Computed values

Calculations on Ca₅Al₂As₆ [Pbam] with HSE yield a calculated band gap of 0.95 eV.
Calculations on Sc₃N₂S [P6₃/mmc] with r²SCAN yield a formation energy of -2.14 eV/atom.
Calculations on Hf₁₂Re₅Os₄Au₅ [Cmmm] with r²SCAN yield a formation energy of -0.58 eV/atom.
With HSE, we obtain for rhombohedral LaAlO3 [R-3c] a formation energy of -3.44 eV/atom. In the lab, it shows a formation enthalpy of -1801.6 kJ/mol (perovskite, 298 K).
With r²SCAN+rVV10, we obtain for the (11-24) surface of BaCuSi [P63/mmc] a surface energy of 0.91 J/m2.
Calculations on Ga₂SiSe [I4̄2d] with HSE yield a calculated band gap of 1.74 eV.
Calculations on Co₂Ta₅O₁₄ [P4₂/mnm] with r²SCAN yield a volume of 11.5 Å³/atom.
Calculations on Hf₄Tl₃C₂ [P6̄m2] with r²SCAN yield a shear modulus of 72 GPa and a Young's modulus of 179 GPa.
With r²SCAN, we obtain for Rh₅Ge₃ [P3̄m1] a shear modulus of 44 GPa and a Young's modulus of 122 GPa.
Calculations on Li₂MgSiTe₂Se₂ [Pc] with HSE yield a calculated least direct gap of 2.83 eV and a calculated band gap with spin-orbit coupling of 2.75 eV.
With band alignment (HSE06, as a correction to r²SCAN), we obtain for the (100) NdLuO₃ surface [Pnma] (remark: about 0.4 eV less on a face of like energy; 4f levels left out) a barrier for electrons from InP by HSE06 of 3.80 eV.
Calculations on Ba₈Al₁₀O₅(BO₃)₁₂ [P1̄] with r²SCAN yield a shear modulus of 37 GPa and a Young's modulus of 95 GPa.
With r²SCAN, we obtain for Ca₃CdTa₄O₁₄ [R3̄m] a bulk modulus of 166 GPa.
With r²SCAN, we obtain for La₄AlBiTe₂ [P4/mmm] a magnetic moment of 0.00 μB/atom.
Calculations on MgAl₂S₄ [P3̄m1] with HSE06+D3 yield a magnetic moment of 0.00 μB/atom.
Calculations on Nd₄Si₂O₇S₃ [I4₁/amd] with r²SCAN yield a volume of 15.9 Å³/atom.